{"compound": "As3 Cs1 Cu4", "space_group": "P4/mmm, #123", "method": "r2SCAN", "mass per unit volume [g cm⁻³]": 6.123, "average nearest-neighbour interatomic distance [angstrom]": 2.559, "lattice parameter a [angstrom]": 4.058, "mean distance between the copper site and the 9 closest atoms [angstrom]": 2.672}